Computed values

* ordered SrSe0.75S0.25 [Pm-3m]: r2SCANh (remark: doubtful: it includes the strain energy of another functional's geometry) energy of mixing ΔE_mix (reference states: SrS and SrSe, both in space group Fm-3m) 10.26 meV per atom